Simulation summary

Compound, System, Method, Remark, Solution energy (taking up hexagonal Nd2O3 and giving off monoclinic HfO2) [eV per Nd]
freestanding (001)-oriented monoclinic Hf₀.₅Zr₀.₅O₂ (P21/c) thin film with a thickness of 6 cation layers, "2×1 lateral cell, Hf and Zr alternating plane by plane, bare surfaces, 2 Nd on Hf sites and 1 O vacancy per 53 Å² cell, dopants in the middle layers", one-shot HSE06 on r2SCAN+rVV10 orbitals and geometries, not checked against measurements, 0.367